{"formula": "alpha-germanium telluride", "sg": "R3m", "case": "Br-on-Te substitution (Br(Te))", "xc": "HSE06", "closest bromine–germanium distance, charge state +1 [Å]": 2.92, "displacement of Br from the lattice site in charge state +1 [Å]": 0.20}
{"formula": "diamond-cubic Ge", "sg": "Fd-3m", "case": "Br on Ge's site", "xc": "DD-RSH-CAM", "remark": "this charge state isn't settled", "closest bromine–germanium distance, charge state -2 [Å]": 2.50, "displacement of Br from the lattice site in charge state -2 [Å]": 1.47}
{"formula": "cristobalite-like germanium diselenide", "sg": "I-42d", "case": "Br-on-Se substitution (Br(Se))", "xc": "HSE06", "closest bromine–germanium distance, charge state +1 [Å]": 2.52, "displacement of Br from the lattice site in charge state +1 [Å]": 0.16, "closest bromine–germanium distance, charge state -1 [Å]": 2.31, "displacement of Br from the lattice site in charge state -1 [Å]": 0.25}